PBEsol run on Ag₅Au₆Ge in C2/m finished: enthalpy of formation = -0.02 eV per atom
PET-OMat-S (machine-learned potential) run on InNi₂Mg in P6₃/mmc finished: isotropic shear modulus μ (Hill approximation) = 41.39 GPa, E_VRH = 109.2 GPa, C11 = 157.8 GPa, C12 = 72.27 GPa, C13 = 59.81 GPa, C33 = 214.7 GPa
DD-r²SCANH run on Cs2NbOCl5 in I4mm, neutral Cl vacancy (site 2 of 2), 36-atom cell finished: computed maximum gap around the Fermi energy = 2.712 eV, net spin magnetization integrated over the cell = 1 μB, maximum local spin moment = 0.814 μB
PBEsol run on MoNb₄Ta₂C₇ in R3̄m finished: enthalpy of formation = -0.55 eV per atom
LDA run on (010)-oriented MgTe₂ surface in Pnnm, 10.6 Å thick finished: computed direct band gap = 0.629 eV
vdW-DF-C09 run on (100)-oriented RuK₂Cl₄Br₂ surface in I4/mmm, 10.4 Å thick finished: density of states N(E) averaged over approximately EF ± 0.2 eV = 0.684 states/eV per atom, spin polarization near the Fermi level = -99.89 %, maximum local spin moment = 1.363 μB
vdW-DF-C09 run on rocksalt CdO, Pb_{Cd}, 1 out of 16 finished: density of states N(E) averaged over approximately EF ± 0.4 eV = 0.037 states/eV per atom
LAK run on Al₃RhMg₃Si₂ in P31m, Bᵢ⁰, 54-atom host supercell, chemical potentials taken from the elemental phases (remark: doubtful: it includes the strain energy of another functional's geometry) finished: defect formation enthalpy ΔHf = 0.80 eV